DFT results

crystal	space group	system	method	remark	result
amorphous In-Ga mixed oxide with a molar In-to-Ga ratio of 1:2	-	O atom (bonded to 1 In and 2 Ga; 2.79 Å from the defect) at an O vacancy holding one H (charge -1; as H on metal; the missing O was bonded to 2 In and 1 Ga; nearest metals Ga at 1.6 Å, In at 2.4 Å, In at 2.5 Å, Ga at 3.2 Å and Ga at 3.4 Å)	LAK on r2SCAN geometries	such values missed their lab check; a learned potential made the glass; metals trap two of the electrons, and in HSE06 such forms are almost never as stable as charge +1; includes a lasting rearrangement of the glass	¹⁷O quadrupole coupling constant (C_Q) 4.82 MHz
monoclinic HfO2	P21/c	In on Hf's site next to S on O's site, charge +1, on the O site with 3 Hf at 2.04 to 2.14 Å	DFT-r2SCAN	such values missed their lab check	initial-state O 1s core-level binding-energy shift relative to the perfect crystal (single atom 3.5 Å from the defect center, lower value of the 2 inequivalent sites at that distance) 0.11 eV; initial-state O 1s core-level binding energy shift relative to the pristine crystal for an atom 3.5 Å from the defect center (higher value of 2 inequivalent site types at that distance) 0.26 eV; initial-state ΔBE(O 1s) vs. defect-free crystal (single atom at r = 3.8 Å from defect center) 0.20 eV; initial-state ΔBE(O 1s) vs. defect-free crystal (single atom at r = 4.5 Å from defect center) 0.40 eV; initial-state ΔBE(O 1s) vs. defect-free crystal (single atom at r = 4.8 Å from defect center) 0.47 eV; initial-state ΔBE(O 1s) vs. defect-free crystal (single atom at r = 4.9 Å from defect center) 0.43 eV
Ba,Nb-codoped polar orthorhombic ZrO₂ (Pca2₁) with 6.25% Ba and 12.5% Nb on the cation sites	-	fully relaxed, one Zr₂₆Nb₄Ba₂O₆₄ SQS, uniform shift-across (SA) switching path through Pbcm, O passing through the cation planes	r2SCAN+rVV10	not checked against measurements	ΔE_sw (switching barrier) 75.2 meV per formula unit; end-point energy difference of the switching path (final minus initial) at fixed dopant arrangement 1.0 meV per formula unit; ½ΔP on switching, c-axis component 63.1 μC/cm²
bare C54-TiSi2(001)	-	surface Ti atom (bonded to H and 8 Si, and to Si of the adsorbate; level with the adsorbate-free surface's top heavy atom) beside intact adsorbed SiH2, coverage 0.64 per nm²	r2SCAN ΔSCF on r2SCAN+rVV10 geometries	its lab check passed, but had no case like this; the thin slab distorts; the surface is metastable, as it has a lower form	XPS chemical shift of Ti 2p3/2 from the substrate component 0.41 eV; initial-state term of ΔE_B(Ti 2p3/2) relative to the substrate line 0.74 eV; Ti 2p3/2 final-state shift vs. the substrate line -0.33 eV
amorphous Ga-Zn mixed oxide with a molar Ga-to-Zn ratio of 5:1	-	Ga atom (bonded to 4 O; 2.47 Å from the defect) at interstitial H (charge -1; as a hydroxyl; nearest metals Ga at 2.4 Å, Ga at 2.5 Å, Ga at 2.6 Å, Ga at 2.6 Å and Ga at 2.9 Å)	DFT-r2SCAN	such values missed their lab check; a learned potential made the glass; metals trap two of the electrons; includes a lasting rearrangement of the glass	⁷¹Ga quadrupole coupling constant (C_Q) -30.5 MHz; asymmetry parameter η of the electric field gradient tensor 0.40
(0001) surface of β-Si₃N₄ terminated by NH₂ (6.0 nm⁻²) and NH (6.0 nm⁻²)	-	etch step (*N)2SiF2 + CHF3(g) → (*N)SiF3 + *N(CHF2) (CHF3 breaking the Si-N back bond; once the site has reacted with 1 HF; the site also has a dative bond to *NH2), cell area 1.50 nm²	transition-state theory on RPBE//r2SCAN+rVV10	r2SCAN+rVV10 missed its lab check on barriers	log₁₀ of the barrier-crossing rate (s⁻¹ per free site) from the gas phase at 25 °C and 1 Torr -59.2; log₁₀ of the barrier-crossing rate (s⁻¹ per free site) from the gas phase at 250 °C and 1 Torr -33.4; log₁₀ of the barrier-crossing rate (s⁻¹ per free site) from the gas phase at 600 °C and 1 Torr -19.5
the reaction Ni(CO)4* → Ni(CO)3* + CO* on Al/Ni-terminated NiAl(110) precovered with 4.3 CO per nm²	-	0.94 nm² cell	harmonic transition-state theory on RPBE//rev-vdW-DF2	any barrier to entering the layer is left out; may be too fast, as any rise to the separated fragments isn't counted	base-10 logarithm of the reaction probability per incident gas molecule at 300 °C, if not blocked by the layer -9.4
GaN	-	pair made of cadmium incorporated on the gallium sublattice and germanium incorporated on the gallium sublattice, charge +1, spin 1/2, about C1 symmetry, nucleus: Ga with 4 N at 1.92 to 1.97 Å, 1.94 Å from the atom with the most spin	DFT-HSE06	the isotropic part lacks core polarization	A_iso(⁶⁹Ga) -93.7 MHz; ⁶⁹Ga anisotropic hyperfine parameter b (A∥ = a + 2b) 1.38 MHz
O substituted for the threefold N of a dangling bond backed by two Si and one Ga, near the interface of Si₃N₄ with the polar faces of GaN	-	interface 1 between GaN (Ga face, (0001)) and amorphous Si₃N₄, 1.4 Å into the Si₃N₄	DFT-HSE06	one site in one model; the defect moves or rebonds away from this site; this method missed its lab check	isotropic 14N hyperfine parameter at the most spin-polarized atom in charge state +1 30.8 MHz
reactant complex (RC) of the protolysis Mo(OH)₃Cl(g) + H₂O(g) → Mo(OH)₄(g) + HCl(g)	-	triplet spin state	ωB97X-D3(BJ)	-	ΔS(298 K, 1 bar) relative to separated reactants -127.5 J/(mol K); sum of Hirshfeld atomic charges Σq over the fragment from reactant 1 -0.20 e; sum of atomic spin populations over the first reactant 1.96
elementary step CH₃CCH* → CH₃CC* + H* on the Al/Cu-terminated η2-CuAl(001) surface, with cell axes ordered b < c < a	-	-	RPBE//rev-vdW-DF2	-	E_TS − E_IS, with the adsorbed reactant as initial state 1.84 eV; transition-state energy relative to the gas-phase reactant 0.49 eV
monoclinic ZrO₂	-	pair made of silicon incorporated on the zirconium sublattice and a fluorine interstitial defect, charge -1, C1 symmetry, local vibrational mode: the 2nd highest of 4, mainly a stretch of O-Si	DFT-r2SCAN	-	modal KE fraction (O neighbour, 1.59 Å from defect Si) 0.47; fractional contribution of the defect's silicon atom to the kinetic energy of the mode 0.38; modal KE fraction (O neighbour, 1.60 Å from defect Si) 0.08; fractional contribution of the defect's fluorine atom to the kinetic energy of the mode 0.04
Ag	Fm-3m	Sc on Ag's site at the coherent twin boundary on (111), relative to its site in the bulk	RPBE on rescaled r2SCAN geometries (VASP)	not checked against measurements	site energy at 0.0 Å from the fault center (hexagonal stacking) 0.002 eV; site energy at 2.4 Å from the fault center (cubic stacking) -0.001 eV
InGaZnO₄	P2/m	osmium incorporated on the gallium sublattice, Ga and Zn ordered in rows, charge 0, spin 3/2, about Cs symmetry, nucleus: Os with 5 O at 1.95 to 2.22 Å, part of the defect and with the most spin	r2SCAN on HSE06 geometries	transition-metal guests' couplings missed their lab check; the orbital term is left out, and may be large; the isotropic part lacks core polarization; in a test radical the isotropic part was over 25% off the all-electron value	Os-189 anisotropic HFCC b (A∥ = a + 2b) -27.2 MHz
reaction ZrCp2Cl2* + Al(CH3)2* → ZrCp2Cl* + Al(CH3)2Cl* on Al-terminated D023-ZrAl3(110)	-	-	harmonic transition-state theory on rev-vdW-DF2	this method missed its lab check on barriers; only an estimate, as no saddle converged	lg(k_f/s⁻¹) at 200 °C, site-normalised, unit coverages 7.1; lg(k_f/s⁻¹) at 300 °C, site-normalised, unit coverages 8.1; lg(k_f/s⁻¹) at 400 °C, site-normalised, unit coverages 8.7; 300 °C reverse rate constant per site at unit coverages, log10(k/s⁻¹) 3.6
an extra Mg atom in amorphous Zn2SiO4	-	charge +2, mean over cells	r2SCAN+rVV10 on r2SCAN geometries	not checked against measurements; a learned potential made the glass	migration energy barrier to a distance of 10 Å, referenced to the lowest site 1.98 eV
hydroxylated (0001) surface of α-Al₂O₃ with a bridging OH density of 15.3 nm⁻²	-	adsorbed product of the step O-H* + WCl5 → O-WCl4* + HCl, coverage 0.73 × 10¹⁴ cm⁻²	r2SCAN on r2SCAN+rVV10 geometries	the product may have lower forms	change in vacuum level on adsorption (after minus before) 1.33 eV
Sb₂Te₃	-	Sb primary knock-on atom (PKA), tetradymite structure, 6-fold coordinated by Te, 140-atom supercell at 0 K, r2SCAN+rVV10 lattice constants, recoil ~3° from [112̄0] and 43° from a bond direction, impact parameter 0.2 Å with the Sb atom 4.3 Å ahead, single trajectory at 7.57 eV recoil energy	r2SCAN molecular dynamics	-	time of maximum potential energy 265.3 fs; distance between the recoiling atom and its original site at the time of maximum PE 2.42 Å; closest approach between any two antimony atoms in the cell 2.75 Å; minimum Sb–Te pair separation r_min attained in the simulation box 2.41 Å; closest approach between any two tellurium atoms in the cell 2.60 Å
metal-ferroelectric-metal stack of (111)-oriented Pca2_1 Hf₀.₅Zr₀.₅O₂ and Ir(111) electrodes at zero bias	-	6 cation planes thick, ordered alloy, fcc Ir strained to fit the film, abrupt single-domain model, polarization counted from cubic fluorite, with 1/2 O removed and 1/2 F added for each outermost cation at its top interface, polarized toward the top interface, planes counted from the interface that the polarization points away from	r2SCAN+rVV10	not checked against measurements	g(E_F) for cation layer 1 0.054 per eV per cation; g(E_F) for cation layer 2 0.0034 per eV per cation; g(E_F) for cation layer 3 0.00019 per eV per cation; g(E_F) for cation layer 4 0.00019 per eV per cation; g(E_F) for cation layer 5 0.0039 per eV per cation; g(E_F) for cation layer 6 0.095 per eV per cation
abstraction reaction HfF₄ + SiCl₃ → HfF₃ + SiCl₃F in the gas phase	-	-	ωB97X-D3(BJ)	-	transition-state entropy at 298 K and 1 bar (relative to the separated reactants, doublet path) -167.6 J/(mol K); zero-point contribution to the transition-state enthalpy (relative to the separated reactants, doublet path) 2.2 kJ/mol
Cu at the coincidence interface of Ir(111) with TiN(001)	-	substituting for Ir 1.0 Å from the interface plane, one solute atom per 1.02 nm², matched at 16:11 surface cells, rotated by 4.3°, TiN strained by 3.6% and 0.3%	DFT-r2SCAN	not checked against measurements; an idealized interface, with no sites tried inside the TiN	segregation energy relative to a substitutional site in bulk Ir (negative = favorable segregation) -0.29 eV
tetragonal (P42/nmc) HfO2 with Y on 6.25% of the cation sites and V on 6.25% of the cation sites	-	stress-free, one quasi-random Hf28Y2V2O64 cell	DFT-PBEsol	the same calculation in r2SCAN+rVV10 missed its lab check; the tetragonal cell is distorted, and is tetragonal only on average; linear only in small fields	direction-averaged clamped-strain static permittivity 41.4; lowest principal static dielectric constant at constant strain 22.6; intermediate principal static dielectric constant (strain-clamped) 44.5; largest eigenvalue of the static dielectric tensor at fixed strain 57.2
reaction Al(Me-amd)(CH3)* → Al(CH3)* + Me-amd* on Al/Cu-terminated θ-CuAl2(101)	-	Me-amd: N,N'-dimethylacetamidinate	optB88-vdW//rev-vdW-DF2	this method puts whole depositions too far uphill	ΔE_r (each adsorbed species calculated separately) 0.36 eV
amorphous In-Ga mixed oxide with a molar In-to-Ga ratio of 2:1	-	O atom (bonded to 2 In and 1 Ga; 2.49 Å from the defect) at interstitial H (charge -1; as H on metal; nearest metals In at 1.7 Å, Ga at 2.6 Å, In at 2.8 Å, In at 3.0 Å and In at 3.4 Å)	DFT-r2SCAN	not checked against measurements; a learned potential made the glass; usually not the lowest form at this charge; includes a lasting rearrangement of the glass; without the cell's charged background, about 0.2 eV higher per unit of positive charge; with the core hole its sign may differ	ΔE_B(O 1s, initial state) with respect to the pristine-film O average 0.27 eV; initial-state contribution to the O 1s binding energy shift, referenced to the same atom with no defect present -0.06 eV